Computed values

According to RPBE on rescaled r2SCAN geometries, an unsupported nanowire of diameter 1.24 nm with its axis along [100], made of tantalum arsenide (I4₁md) (24 atoms per repeat, as Ta12As12, 300 K, current along the wire) (remark: not checked against measurements; partly reconstructed from the ideal cut) has a Sharvin conductance of 2.23 G₀, a ballistic conductance per unit cross-sectional area of 0.140 ×10¹⁵ S/m², a Sharvin conductance per unit area relative to the bulk value of 3.46, a fraction of bulk conductivity at the same constant scattering time of 0.862 and a majority-spin ballistic conductance fraction G_maj/(G_maj + G_min) of 60 %. According to HSE06, S on O's site in HfZrO4 (Pc) (polar orthorhombic phase, Hf and Zr in alternate (001) planes, charge -1, spin 1/2, on the O site with 1 Hf and 2 Zr at a mean 2.11 Å, about C1 symmetry, nucleus: Zr with 7 O at 2.01 to 2.34 Å, 3.83 Å from the atom with the most spin) has an atomic spin population (Voronoi partitioning) of 0.022 electrons, a PAW-sphere s spin population of the atom of 0.002 electrons and a Nd↑ − Nd↓ in the atom's PAW sphere of 0.017 electrons. At the harmonic transition-state theory on optB88-vdW//rev-vdW-DF2 level, Hf(NH₃)F* → Hf(NH₃)* + F* on Hf/N-terminated HfN(100) (remark: the same calculation in rev-vdW-DF2 missed its lab check on barriers) shows a log10 kf(200 °C) in s⁻¹ of 1.0, a log10 kf(300 °C) in s⁻¹ of 2.9, a log10 kf(400 °C) in s⁻¹ of 4.2 and a log10(k_rev/s⁻¹) at 300 °C, per site at unit coverages of 7.5. According to rev-vdW-DF2, diffusion of C toward the bulk at the stepped Rh(211) surface (1.4 C atoms/nm², from its most stable site on the surface to that up to 2.15 Å deep) (remark: this method missed its lab check) has an Ea (overall, without ZPE) of 1.54 eV, a ZPE(TS) − ZPE(IS) of 0 eV and a pre-exponential factor k0 of the rate coefficient at 300 °C of 5.7e+12 s⁻¹. At the RPBE//r2SCAN+rVV10 level, the etch step (*N)2SiCl2 + HF(g) → (*N)SiCl2F + *NH (HF breaking the Si-N back bond; once the site has reacted with 1 HCl; the site also has a dative bond to *NH2) on β-Si3N4(0001) with 6.0 Cl and 6.0 NH per nm² (1.50 nm² cell) (remark: r2SCAN+rVV10 missed its lab check on barriers; a barrierless path may exist; includes the relief of any strain from the step before) shows a reaction barrier measured from the adsorbed initial state of 0.29 eV, a ΔE‡ measured from the separated reactants of 1.13 eV and an overall energy barrier (largest rise from any state to a later one) of 1.16 eV. According to r2SCAN, sodium chloride (Fm-3m) (in shear on (001) along [110], other stresses relaxed) has a deformation energy (21% strain in shear) of 39.6 meV per atom, a deformation energy (24.5% strain in shear) of 52.4 meV per atom, a deformation energy (28% strain in shear) of 66.1 meV per atom, a deformation energy (31.5% strain in shear) of 80.1 meV per atom and a deformation energy (35% strain in shear) of 94.0 meV per atom. At the r2SCAN with HSE06 band edges + a polaron self-interaction correction level, substitutional Gd on the Sc site (Gd_Sc) in ordered Sc₀.₁₂₅Al₀.₈₇₅N (Cm) (an ordered alloy) (remark: such peaks were too low in GaN) shows a luminescence peak if a centre of charge +1 captures an electron radiatively of 3.75 eV. At the r2SCAN with a full core hole level, an O atom (neighbours Ga at 1.80 Å (which has 4 O), Ga at 1.90 Å (6 O), Zn at 1.99 Å (4 O)) in amorphous Ga-Zn mixed oxide with a molar Ga-to-Zn ratio of 2:1 (defect-free, quenched sample 2, 1 eV broadening, energy scale calibrated to ZnO's measured peak) (remark: such values missed their lab check; a learned potential made the glass) shows an O K-edge onset energy (σ = 0.25 Mb) of 532.49 eV, an absorption-weighted mean photon energy ⟨E⟩ at the O K edge from 528 to 548 eV of 538.59 eV, an E_peak (O K-edge XAS, peak 1 of 2) of 534.9 eV and an O K-edge absorption peak energy (2nd of 2 peaks) of 538.9 eV. At the binary-encounter-Bethe (BEB) theory on G0W0 levels//ωB97X-D3(BJ) level, gaseous SiHMe (name: hydrido(methyl)silicon) (remark: not checked against measurements) shows an electron collisional ionisation rate coefficient in a Maxwellian plasma with kT_e = 2 eV of 4.3e-16 m³/s, an electron collisional ionisation rate coefficient in a Maxwellian plasma with kT_e = 3 eV of 2.8e-15 m³/s, an electron collisional ionisation rate coefficient in a Maxwellian plasma with kT_e = 5 eV of 1.5e-14 m³/s and an electron collisional ionisation rate coefficient in a Maxwellian plasma with kT_e = 10 eV of 6.6e-14 m³/s. According to RPBE//rev-vdW-DF2, the reaction 2 MoOCl4(g) + 2/3 Si3H8(g) → MoSi2(s) + MoO2Cl2(g) + 3 Cl2(g) + 8/3 H2(g) (remark: this method missed its lab check, putting depositions too far uphill) has a ΔE_rxn (electronic) of 4.52 eV, a reaction free energy at 200 °C with each gas at 1 bar of 2.23 eV, a reaction free energy at 300 °C with each gas at 1 bar of 1.80 eV and a reaction free energy at 400 °C with each gas at 1 bar of 1.36 eV. At the harmonic transition-state theory on RPBE//rev-vdW-DF2 level, the surface step Mo(acac)3* → Mo(CH₃C(O)CC(CH₃)O)(acac)2* + H* on a slab of Mo(110) carrying 9.1 preadsorbed O atoms per nm² (1.75 nm² cell, acac: acetylacetonate) (remark: the barrier may be too high, as the path starts above the reactants' lowest state; may be too fast, as any rise to the separated fragments isn't counted) shows a log10 of the reactive sticking probability at 300 °C, assuming no blocking by the layer of -20.8. At the r2SCAN level, PtSi (Pnma) (MnP-type structure, axes b < a < c) shows a Si Bader charge (6 Pt, 2 Si coordination) of 1.17 e and a Pt Bader charge (6 Si, 4 Pt coordination) of -1.17 e. According to LDA, a (001) superlattice of anatase TiO2 and HfO2 (5 and 1 cation planes in turn, stress-free, space group C2221, the ideal anatase cell's axes a ≤ b) (remark: the same calculation in r2SCAN+rVV10 missed its lab check; functionals disagree on whether it's polar) has a soft phonon frequency for polarization along a of 73 1/cm, a soft-mode frequency along the b axis of 73 1/cm, a soft-mode wavenumber along c of 355 1/cm, a soft-mode fraction of the ionic dielectric tensor component ε_ion,aa of 0.17, a soft-mode fraction of the ionic dielectric constant along b of 0.17 and a soft-mode fraction of the ionic dielectric tensor component ε_ion,cc of 0.42. At the r2SCAN level, an O atom (bonded to 3 Ga at 1.78 to 1.92 Å) in amorphous Ga2O3 (defect-free, quenched sample 5) (remark: such values missed their lab check; a learned potential made the glass) shows a C_Q(¹⁷O) of 5.30 MHz and an asymmetry ηQ of the quadrupole coupling tensor of 0.26. At the transition-state theory with Eckart tunneling on ωB97M-V//ωB97X-D3(BJ) level, SnCl₂ + BBr₃ → SnBrCl + BBr₂Cl (gas-phase ligand exchange) (remark: not checked against measurements; overstated, as the saddle lies below the reactants) shows a log10 of the per-collision reaction probability at 100 °C in the high-pressure limit of -3.5, a log10 of the per-collision reaction probability at 200 °C in the high-pressure limit of -3.9, a log10 of the per-collision reaction probability at 300 °C in the high-pressure limit of -4.2 and a log10 of the per-collision reaction probability at 400 °C in the high-pressure limit of -4.4. At the finite-field PBEsol level, those unreacted O-H bonds that were held in place (3 per cell) around the step O-H* + MoO2Cl2 → O-MoO2Cl* + HCl on hydroxylated monoclinic HfO₂(-111) with terminal and bridging OH densities of 2.3 and 2.3 nm⁻² respectively (1.3 nm² cell) (remark: not checked against measurements; each bond is taken as a local mode) shows an integrated molar absorption coefficient summed over their IR stretching bands (before the step, field normal to the surface) of 62 km/mol. At the optB88-vdW//rev-vdW-DF2 level, the surface reaction CoH* + H* = Co* + H₂* on the Co/Si-terminated (110) facet of CoSi₂ (remark: this method puts whole depositions too far uphill) shows a reaction energy with each species adsorbed separately of -0.04 eV. At the LAK on r2SCAN geometries level, an O atom (bonded to 3 In; 3.28 Å from the defect) at interstitial H (charge -1; as H on metal; nearest metals In at 1.9 Å, In at 2.0 Å, Zn at 2.7 Å, In at 3.2 Å and In at 3.4 Å) in amorphous In-Zn oxide (In:Zn = 5:1) (remark: such values missed their lab check; a learned potential made the glass; usually not the lowest form at this charge) shows a C_Q(¹⁷O) of 5.06 MHz. At the r2SCAN+rVV10 level, an individual Ge atom on the (100) surface of Ni (remark: this method missed its lab check on barriers) shows a minimum activation energy for surface diffusion by hopping of 0.773 eV and an activation energy for adatom exchange with a surface atom of 1.095 eV. At the DD-RSH-CAM level, substitutional Ru on the Cd site (Ru_Cd) in zinc-blende cadmium telluride (F-43m) (remark: spin-orbit coupling matters here, and is left out; less sure for a partly filled d or f shell; a charge may not be stable) shows a trap level Et − Ev (2+/+) of 0.04 eV, a trap depth Ec − Et (2+/+) of 1.92 eV, a trap level Et − Ev (+/0) of 0.24 eV and a trap depth Ec − Et (+/0) of 1.72 eV. According to r2SCAN+rVV10, a W atom (in F5W; bonded to 5 F, and to P of the surface) of the adsorbed product of the step WF6 → WF5* + F* on bare, unpassivated (110) InP (coverage 0.68 per nm²) (remark: the product may have lower forms) has a length of the shortest tungsten–fluorine bond of 1.83 Å, a longest W–F bond of 1.92 Å, a distance from adsorbate W to the bonded surface P atom of 2.39 Å and a perpendicular height above the outermost heavy atom of the adsorbate-free substrate of 1.6 Å. According to r2SCAN, nickel monoaluminide (Pm-3m) (under a constant hydrostatic tension of 2 GPa, in tension along [100], other stresses relaxed, stress and strain counted from the hydrostatic state) (remark: past the first instability in r2SCAN) has a true stress in tension at 55% strain of 41.6 GPa, a true stress in tension at 57.5% strain of 42.1 GPa, a true stress in tension at 60% strain of 42.3 GPa, a true stress in tension at 62.5% strain of 42.1 GPa, a true stress in tension at 65% strain of 41.6 GPa and a true stress in tension at 67.5% strain of 41.0 GPa. At the ωB97M-V//ωB97X-D3(BJ) level, the entrance-channel complex of the gas-phase Sc(NH₂)₂Cl + NH₃ → Sc(NH₂)₃ + HCl protolysis (singlet) (remark: not checked against measurements) shows a H_rel (298 K, separated reactants as zero) of -115.7 kJ mol⁻¹. According to optB88-vdW//rev-vdW-DF2, RuO₄ adsorbed on Ru(10-15) with a precoverage of 8.9 NH nm⁻² (1.35 nm² cell) (remark: the same calculation in rev-vdW-DF2 missed its lab check on clean surfaces; the layer rearranges into a higher form than its reference, and a lower one may exist; it may split as it lands) has a shift in adsorption energy vs. the clean surface (positive if weaker) of 2.08 eV. At the HSE06-D3(BJ)//r2SCAN+rVV10 level, the reaction O-H* + O-WCl4* → (O)2WCl3* + HCl (later ligand exchange; following O-H* + WCl5 → O-WCl4* + HCl; the grafted W is bonded to one O and one OH of the surface) on amorphous InGaZnO4 with 6.9 OH per nm² (1.16 nm² cell) (remark: r2SCAN+rVV10 missed its lab check on barriers; its electronic state is in doubt; may be largely strain; one patch of a glass that a learned potential made; other bonds change too; the initial surface has a lower form; the reference surface relaxed to a lower form; the saddle covers only part of the step; the starting fragment isn't quite the equation's) shows an Ea of 0.45 eV. At the HSE06-D3(BJ)//r2SCAN+rVV10 level, the reaction Mg-O-H* + ZrCl4 → Mg-O-ZrCl3* + HCl (next cycle's ligand exchange; following O-H* + MgCp2 → O-Mg(C5H5)* + CpH and then O-Mg(C5H5)* + H2O → O-Mg(OH)* + CpH; the grafted Mg is bonded to two O and one OH of the surface) on OH-terminated α-cristobalite SiO₂(101) with 4.9 OH nm⁻² as single silanols (1.63 nm² cell) (remark: the reference surface relaxed to a lower form; the starting fragment isn't quite the equation's; the surface rearranged as it relaxed) shows a calculated thin-slab band gap with surface states for the starting surface of 6.61 eV, a pre-reaction HOMO level of the slab relative to E_vac of -7.90 eV, an E_LUMO of the slab vs. vacuum (before the step) of -1.29 eV, a calculated energy gap of the reacted thin slab including surface states once any gaseous product has left of 5.57 eV, an E_HOMO − E_vac of the slab after the reaction step with any gaseous product removed of -8.15 eV and a lowest unoccupied energy level of the product slab with respect to vacuum, without any gaseous by-product of -2.58 eV. According to RPBE + transition-state theory with a kT/h prefactor, a •O=Al2 center near the interface of a-Al₂O₃ with single-layer WSe₂ (1.3 Å into the amorphous Al2O3 from interface 1, total charge 0, reaction: O-H → bare O + H on a nearby anion) (remark: one path at one site in one model; may include a change elsewhere in the stack; not checked against measurements) has a log10 of the zero-point-energy-corrected forward reaction frequency in Hz (s⁻¹) at 125 °C of 7.5, a log10 of the zero-point-energy-corrected forward reaction frequency in Hz (s⁻¹) at 400 °C of 10.0, a log10(k_rev/s⁻¹) with zero-point energy correction at 125 °C of 9.1 and a log10(k_rev/s⁻¹) with zero-point energy correction at 400 °C of 10.9. According to HSE06 ΔSCF, an Al atom (bonded to 3 O at 1.67 to 1.78 Å and 1 F at 1.76 Å; bonded to the added F; 1.2 Å into the amorphous Al2O3 from the interface) at an O vacancy with added 2 F (charge 0; 1.8 Å into the amorphous Al2O3 from the interface) in a stack of amorphous Al₂O₃ on an amorphous SiO₂ substrate (remark: atoms' shifts narrowly missed their lab check; one small model of the interface; includes a wider rearrangement of the stack; the frozen core made Al's shifts 12% off in test molecules) has an Al 2p core-level shift relative to the same atom in the defect-free structure of 0.58 eV. At the r2SCAN level, a Zn atom (bonded to 5 O; 3.49 Å from the defect) at an O vacancy (charge 0; the missing O was bonded to 3 In; nearest metals In at 1.9 Å, In at 1.9 Å, In at 2.3 Å, Zn at 3.5 Å and Zn at 3.5 Å) in amorphous In-Ga-Zn oxide (In:Ga:Zn = 3:1:2) (remark: not checked against measurements; a learned potential made the glass; with the core hole its sign may differ) shows an initial-state contribution to the Zn 1s binding energy shift from the average over Zn atoms in the defect-free film of 0.06 eV and a Zn 1s binding energy shift without final-state effects, relative to the same atom in the absence of the defect of -0.02 eV. According to ωB97M-V//r2SCAN+rVV10, the reaction H(g) + SiH2Cl* → SiH2* + HCl(g) (abstraction by a radical) at a surface C atom at a step's edge on 4H-SiC(0001) with bilayer-height steps and H termination away from the reaction site (a neighbouring C bears H, 2.62 nm² cell) (remark: not checked against measurements) has an E_ads before reaction (negative = bound) of -0.11 eV, an overall reaction energy, from separated reactants to separated products of 0.14 eV, a ΔE_rxn from the separated reactants to the adsorbed products, prior to desorption of 0.07 eV and a desorption energy of the gas-phase product of 0.07 eV. At the PBEsol on r2SCAN geometries level, an isolated Ir atom dissolved in a-SiOC (9% C, no H) (charge 0, mean over cells) (remark: not checked against measurements; the glass is a bond-switching model) shows an energy barrier to migrate 10 Å from the most stable site of 2.47 eV. At the RPBE//r2SCAN+rVV10 level, the ligand transfer F* + SiCl2(CH3)2 → Cl* + SiFCl(CH3)2, which hands Cl to a top Sc atom (originally bonded to 5 F) on fivefold-coordinated site on ScF₃(100) (1.62 nm² cell) (remark: r2SCAN+rVV10 missed its lab check on barriers; a more strongly bound state lies off this path) shows a maximum energy climb along the path through desorption, from any state to a later one of 1.14 eV.